Computed values

* As₂Se₃ (C2/m), Br_Se, 4i Wyckoff site, 3 As neighbours, mean distance 2.62 Å: hybrid DFT (HSE06) distance from the Br atom to its nearest neighbour, As (charge +1) 2.68 Å, displacement of the Br atom from the lattice site (charge +1) 0.06 Å, distance from the Br atom to its nearest neighbour, As (charge -1) 2.55 Å, displacement of the Br atom from the lattice site (charge -1) 0.45 Å